DFT results

rock salt GaN with Zn on 16.7% of the cation sites and Si on 16.7% of the cation sites, stress-free, one quasi-random Ga32Zn8Si8N48 cell
functional: DFT (LDA)
remark: the same calculation in r2SCAN+rVV10 missed its lab check
total energy difference with respect to the wurtzite phase: 784.3 meV per formula unit

zinc-blende gallium antimonide (F4̄3m), C substitutional on Ga (C_Ga), charge +1, no free-carrier scattering, 1e20 defects/cm³
functional: PBEsol (partly with r2SCAN force constants) + T-matrix and Boltzmann transport
remark: the same calculation in r2SCAN missed its lab check on dopants that give free carriers; the host's gap nearly or wholly closes in this functional; sensitive to a small gap between the defect's levels
phonon thermal conductivity at room temperature with the defect's mass mismatch but unchanged force constants: 26.0 W/mK

Br⁺ fragment ion production via e⁻ + NFBr₂ → NFBr + Br⁺ + 2e⁻ in the gas phase
functional: B2GP-PLYP-D3(BJ)//ωB97X-D3(BJ)
remark: not checked against measurements
thermodynamic threshold energy at 0 K: 12.76 eV

the reaction CH3CHCH* → CH3CCH* + H* on Ru/Si-terminated CsCl-type RuSi(110)
functional: rev-vdW-DF2
remark: this method missed its lab check
activation barrier relative to the adsorbed reactant: 0.81 eV

free-standing monolayer PdS2 (pentagonal)
functional: dielectric-dependent range-separated hybrid r2SCAN
remark: such values missed their lab check
valence band edge position relative to vacuum: -6.53 eV

monoclinic HfO2 (P21/c), Sn on Hf's site next to interstitial O, charge -2, atom: Hf with 8 O at 2.05 to 2.37 Å, 2.1 Å from the defect
functional: HSE06 ΔSCF on r2SCAN geometries
remark: such values missed their lab check, which had only other elements; the frozen core may make Hf's shifts 10 to 20% too large
Hf 4f core-electron binding energy shift (ΔCEBE) relative to the pristine lattice: -0.66 eV

reaction 1/2 [Cu(iPr-amd)]2(g) + 3/2 [AlI3]2(g) + 11/2 H2(g) → CuAl2(s) + AlH2(iPr-amd)(g) + 9 HI(g), iPr-amd: N,N'-diisopropylacetamidinate
functional: ωB97M(2) with measured sublimation enthalpies and rev-vdW-DF2's formation energy of the solid
remark: the same calculation in ωB97M-V missed its lab check
enthalpy change of the reaction at 298 K: 8.85 eV

the fcc Rh(111) / 12.4 S atoms per nm² / fcc Rh(111) junction, listed from the bottom up, close-packed rows parallel, the two leads twinned
functional: LAK + Landauer transport
remark: the same calculation in r2SCAN missed its lab check on sharp joins of pure metals; an idealized interface; a lower structure may exist
RA product: 1.04 fΩ m²
average electron reflection coefficient: 69.8 %
Landauer conductance per unit area: 0.6700 ×10¹⁵ S/m²

fluorinated bixbyite In2O3(111), with 3.4 F per nm², reaction In* + F* + SiBr4(g) → InBr* + SiFBr3(g) at a top In atom (originally bonded to 3 O and 3 F), 1.78 nm² cell
functional: ωB97M-V//r2SCAN+rVV10
remark: not checked against measurements
reaction energy of ligand uptake: -1.14 eV

intermediate of the gas-phase reaction Hf(N(CH3)2)3Cp + cyclo[OSiH2OSiH2] → Hf(OSiH2OSiH2N(CH3)2)(N(CH3)2)2Cp, singlet, with both the old and the new bonds; second reactant: a molecular model of a siloxane ring of two Si; surface modeled: silica
functional: PW6B95-D3(BJ)//ωB97X-D3(BJ)
remark: not checked against measurements
H(298 K) − ΣH(free reactants, 298 K): -123.4 kJ/mol

a-Ga-Zn-O (cation ratio Ga:Zn = 5:1), O atom (bonded to 3 Ga; 3.08 Å from the defect) at an O vacancy holding one H (charge +1; as H on metal; the missing O was bonded to 3 Ga; nearest metals Ga at 1.8 Å, Ga at 2.2 Å, Ga at 2.4 Å, Ga at 3.3 Å and Ga at 3.5 Å)
functional: DFT (r2SCAN)
remark: such values missed their lab check; a learned potential made the glass
electric quadrupole coupling constant C_Q of the O-17 nucleus: 6.34 MHz
η_Q: 0.18

cation-codoped polar orthorhombic HfO₂ containing Al (3.12% of cation sites) and V (3.12% of cation sites), stress-free, one quasi-random Hf30AlVO64 cell, single domain, axis 1 the long one and 3 along the polarization as counted from fluorite
functional: hybrid DFT (HSE06)
remark: not checked against measurements
elastic constant C11: 281 GPa
elastic constant C22: 395 GPa
elastic constant C33: 395 GPa
elastic constant C23: 126 GPa
elastic constant C13: 76 GPa
elastic constant C12: 111 GPa